Computed values

Crystal & Symmetry & Case & Theory & Remark & Result \\
\hline
Ti3C2Ge & P63/mmc & +1.6% biaxial strain in the (0001) plane & r2SCAN+SOC & - & density of states within about 0.4 eV of the Fermi energy 0.320 states/eV per atom; strain energy 7.955 meV atom⁻¹; mean in-plane stress (negative in compression) 6.383 GPa \\
Heusler FeCo2Ge & Fm-3m & +1.6% uniaxial strain along [111] & MS0 & - & density of states within about 0.2 eV of the Fermi energy 0.234 states/eV per atom; average Fermi velocity 6.809 10⁵ m/s; spin polarization near E$_F$ 35.09 %; maximum site-projected spin moment 3.049 μB; strain energy 2.892 meV atom⁻¹; axial stress under uniaxial loading (tensile positive) 4.958 GPa \\
cubic Na$_3$AgCl$_3$Br & Pm-3m, No. 221 & - & r2SCAN+D3(BJ)-ATM & - & ΔH$_f$ -1.72 eV atom⁻¹ \\
tetragonal Mn$_5$Al & P4/mmm, No. 123 & - & PET-OMat-S (machine-learned potential) & - & lowest ω$_{opt}$(Γ) (< 0 if imaginary) 130.2 1/cm \\
cubic Sc$_2$PdAg & Fm-3m, No. 225 & - & PET-OMAD-S (machine-learned potential) & - & G$_{VRH}$ 34.79 GPa; polycrystalline Young's modulus (Hill) 93.62 GPa; elastic constant C$_{11}$ 130.3 GPa; elastic constant C$_{12}$ 86.44 GPa; elastic constant C$_{44}$ 47.42 GPa; Poisson's ratio (Hill) 0.346 \\
orthorhombic Sb$_2$Se$_3$ & Pnma, No. 62 & under biaxial strain of -3% in the (010) plane, other dimensions fixed & rVV10 & - & mean in-plane stress (negative in compression) -2.180 GPa \\
hexagonal Sc$_6$CuP$_2$ & P-62m, No. 189 & - & HSE06 & - & calculated VBM–CBM gap 0.00 eV \\
tetragonal RbNaS & P4/nmm, No. 129 & in the CsNaS lattice & DD-PBE0 & - & calculated VBM–CBM gap 3.86 eV \\
monoclinic PtSSe & C2/m, No. 12 & ε$_{biax}$ = -1.2% in the (100) plane & vdW-DF-cx & - & cell volume per atom 20.8 Å^3/atom \\
tetragonal MgHfN$_2$ & I4$_1$/amd, No. 141 & - & PBEsol & - & calculated direct gap E$_g$,dir 0.643 eV \\
Ge2S2SeTe & P3m1 & - & r2SCAN+rVV10 & - & cell volume per atom 22.4 Å^3/atom \\
monoclinic Cu$_4$ZnAl & C2/m, No. 12 & - & HSE06 & without LO-TO splitting & ω$_{max}$(Γ) 301 1/cm \\